r2SCAN+rVV10 predicts that α-Hg2MoO4 (space group C2/c, #15) has an average volume per atom of 16 A^3/atom.